neodymium aluminum germanide NdAl₂Ge₂ (P3̄m1), (0001) slab by r2SCAN+rVV10 -> surface energy 1.0 J m⁻²
ZnYPO(101̄4) surface (R3̄m) by r²SCAN -> surface energy 0.7 J m⁻²
GaLiGe₂Te₆(100) surface (Cc) by r²SCAN -> surface energy 0.2 J m⁻²
Ca4P2O (I4/mmm), (110) surface by r2SCAN+rVV10 -> surface energy 0.9 J m⁻²
HfGeTe3 (Pnma), (102) surface by r²SCAN -> surface energy 0.1 J m⁻²
Ba₄P₂O(131) surface (Cmce) by r2SCAN+rVV10 -> surface energy 0.6 J m⁻²
Li₃MgAu₂ intermetallic (C2/m), (111̄) slab by r²SCAN -> surface energy 0.7 J m⁻²
potassium strontium nitride KSrN₄ (I4₁/amd), (210) slab by r2SCAN+rVV10 -> surface energy 0.5 J m⁻²
Y₂MgZn₃ intermetallic (P3̄m1), (101̄3) slab by r²SCAN -> surface energy 1.2 J m⁻²
neodymium boride NdB₆ (Pm3̄m), (211) slab by r²SCAN -> surface energy 2.0 J m⁻²
Ta₄CN(201̄) surface (C2/m) by r²SCAN -> surface energy 2.3 J m⁻²
mercury beryllium selenide HgBeSe₂ (I4̄2d), (100) slab by r²SCAN -> surface energy 0.5 J m⁻²
MnCo2Ga4 (P4/mmm), (201) surface by r²SCAN -> surface energy 1.6 J m⁻²
Au2S3 (C2), (10-1) surface by r2SCAN+rVV10 -> surface energy 0.4 J m⁻²
ScRhSi2 (Pnma), (101) surface by r²SCAN -> surface energy 1.7 J m⁻²
hafnium tantalum carbide HfTa₃C₂ (P3m1), (0001) slab by r²SCAN -> surface energy 2.5 J m⁻²
chalcopyrite NaPN2 (I-42d), (110) surface by r²SCAN -> surface energy 1.6 J m⁻²
scandium palladium silicide Sc₅Pd₄Si₆ (Immm), (123) slab by r2SCAN+rVV10 -> surface energy 1.8 J m⁻²
Ta₃O₇F(310) surface (Cmmm) by r²SCAN -> surface energy 0.7 J m⁻²
cadmium zinc oxide Cd₄ZnO₅ (Cmc2₁), (510) slab by r²SCAN -> surface energy 0.9 J m⁻²
Ta5Ge3B (P63/mcm), (10-10) surface by r²SCAN -> surface energy 2.0 J m⁻²
strontium gallium oxide SrGa₂O₄ (P6₃), (0001) slab by r²SCAN -> surface energy 1.2 J m⁻²
rhodium zinc antimonide Rh₄Zn₃Sb (I4/mmm), (101) slab by r²SCAN -> surface energy 1.8 J m⁻²
Ba₃Au₄Sn₄ intermetallic (Immm), (001) slab by r²SCAN -> surface energy 0.6 J m⁻²